gas-phase reaction CH3C(CH3)NC(CH3)O → CH3C(CH3)N + CH3CO
functional: rev-vdW-DF2//PBE0-D3(BJ)
remark: not checked against measurements
ΔH_298K of reaction: 318.3 kJ mol⁻¹